Computed values

Pb7STe6 in C2/m, Sn substituting for Pb (site 4 of 4), 1 in 21
functional: PBEsol
substitutional energy: 0.2 eV

Ba2Bi2O7 in Imma, Ge substituting for Bi (site 1 of 2), 1 in 8
functional: r2SCAN
substitutional energy: -0.1 eV

MgLaCoAl2 in P4/mmm, Ni substituting for Co, 1 in 8
functional: HSE06
substitutional energy: -0.6 eV

tetragonal MnFe3Ni in I4mm
functional: WC
electronic DOS in a window of about ±0.2 eV centered on the Fermi energy: 1.518 states/eV per atom
spin polarisation of the electronic states near the Fermi level: -27.41 %
maximum atom-resolved spin moment: 2.575 μ_B

monoclinic Ag2PdO2 in C2/m, (110) surface, 5.6 Å thick film
functional: PBEsol
ionization potential: 5.6 eV

WMo5Al2 in P-4m2, neutral Mo vacancy (site 1 of 2), 32-atom cell
functional: PBEsol
electronic DOS in a window of about ±0.4 eV centered on the Fermi energy: 0.521 states/eV per atom

monoclinic La3Y2ScO9 in Cm, Zr substituting for Y (site 2 of 2), 1 out of 4
functional: PBEsol
unit cell dimension a: 19.46 Å
lattice parameter b: 3.762 Å
c lattice constant: 5.906 Å
average distance from the dopant site to its 7 nearest neighbors: 2.201 Å
per-atom volume change ΔV/V_0: -0.454 %

InGa2Al3As6 in Pmm2, neutral In-on-As antisite (next to 4 Al), 24-atom cell, from the pure elements
functional: PBEsol
remark: doubtful
E_f: 3.2 eV

monoclinic Mo2Sb3 in C2/m, Cd substituting for Sb (site 3 of 3), 1 out of 18
functional: optB88-vdW
remark: doubtful: it includes the strain energy of another functional's geometry
substitutional energy: 0.3 eV

rhombohedral Ni3Ge2 in R-3m
functional: SevenNet-l3i5 (machine-learned potential)
ΔH_f: -0.3 eV/atom

rhombohedral Cd5STe4 in R3m
functional: LDA
remark: doubtful: the gap is so narrow that the bands may be crossed or inverted
calculated direct band gap: 0.112 eV

tetragonal MoNi2Zn in P4/mmm
functional: PBEsol
B_0: 210 GPa

kotulskite (PdTe) in P63/mmc, W substituting for Pd, 1 out of 16
functional: PBEsol
electronic DOS in a window of about ±0.4 eV centered on the Fermi energy: 0.580 states/eV per atom

rhombohedral Ag2Cu5 in R-3m
functional: PBEsol
electronic DOS in a window of about ±0.2 eV centered on the Fermi energy: 0.289 states/eV per atom

monoclinic AgCrP2S6 in P2/c, 2D sheet, 2-layer slab
functional: rVV10
remark: not the ground state
electron affinity: 5.2 eV

monoclinic ScIn3S6 in P21/m, (010) surface, 3.8 Å thick film
functional: HSE06
electron affinity: 4.5 eV

cubic Mg6ZrO8 in Fm-3m, S substituting for O (5-fold site), 1 out of 32
functional: HSE06
unit cell dimension a: 8.638 Å
average distance from the dopant site to its 5 nearest neighbors: 2.427 Å
per-atom volume change ΔV/V_0: 2.285 %

SrAl4O7 in C2/c, P substituting for Al (site 2 of 2), 1 in 16
functional: HSE06
substitutional energy: 5.0 eV

Fe2Sc4Si3Ge in Cm
functional: MACE-MPA-0 (machine-learned potential)
arithmetic mean of the Voigt and Reuss shear moduli: 62.36 GPa
E_VRH: 156.1 GPa
largest normal-mode wavenumber at the simulation cell's Brillouin-zone center: 354.8 cm^-1
ΔH_mix relative to FeSc2Si2 (Immm) and FeSc2Ge2 (Immm): 9.287 meV atom⁻¹
ν_VRH: 0.252
longitudinal sound velocity v_l (polycrystalline): 6.417 km/s

monoclinic PtCu3Zn in C2/m, (100) surface, 8.2 Å thick film
functional: PBEsol
E_vac − E_F: 4.4 eV

orthorhombic Ca2Bi2O7 in Imma, Ge substituting for Bi (site 2 of 2), 1 out of 8
functional: PBEsol
substitutional energy: -1.4 eV

Ti6NO in R-3, neutral Ti vacancy, 32-atom cell
functional: HSE06
electronic DOS in a window of about ±0.4 eV centered on the Fermi energy: 0.440 states/eV per atom

Sn4GeSi3 in Amm2, Pb substituting for Ge, 1 in 4
functional: HSE12s
calculated maximum bandgap in the neighbourhood of the Fermi energy: 0.418 eV
calculated electronic gap between occupied and empty levels: 0.418 eV

monoclinic Mg2Cd4SeS4Te in Cm
functional: PBEsol
average volume per atom: 26 Å³ per atom

monoclinic V2O5 in P21/c, N substituting for O (site 3 of 3), 10% N doping
functional: rVV10
lattice parameter b: 5.682 Å
average distance from the dopant site to its 2 nearest neighbors: 1.811 Å

monoclinic La3In2Ga2 in C2/m, (010) surface, 8.3 Å thick film
functional: HSE06
calculated bandgap: 0.0 eV

tetragonal Sc5RhGa4 in P4/mmm
functional: PBEsol
remark: doubtful
electronic DOS in a window of about ±0.2 eV centered on the Fermi energy: 0.447 states/eV per atom

WZnAl2 in I-4m2, (100) surface, 9.2 Å film
functional: PBEsol
calculated bandgap: 0.0 eV

triclinic HgGaAlS3Se in P1, neutral antisite Se on the Hg sublattice, 35 atoms per supercell
functional: DD-RSH-CAM
calculated maximum bandgap in the neighbourhood of the Fermi energy: 2.676 eV
calculated electronic gap between occupied and empty levels: 2.676 eV

rhombohedral Hf3TiVN5 in R3m, neutral antisite Ti on the Hf sublattice (site 3 of 3), relative to the pure elements, supercell of 40 atoms
functional: PBEsol
remark: doubtful: the cells may differ in a second way, such as a distortion that only some of them made, so their differences needn't come from the stated change
E_f: -0.2 eV

tetragonal Ti4CuAl in P4/mmm, neutral vacant Ti site (next to 4 Al and 8 Ti), 24 atoms per supercell
functional: LDA
electronic DOS in a window of about ±0.4 eV centered on the Fermi energy: 0.983 states/eV per atom

tetragonal Mg4CoIr3Sn4 in I-42m
functional: MACE-MPA-0 (machine-learned potential)
arithmetic mean of the Voigt and Reuss shear moduli: 23.29 GPa
E_VRH: 63.56 GPa
largest normal-mode wavenumber at the simulation cell's Brillouin-zone center: 239.5 cm^-1
ΔH_mix relative to MgCoSn (P4/nmm) and MgIrSn (P4/nmm): 0.475 meV atom⁻¹
ν_VRH: 0.364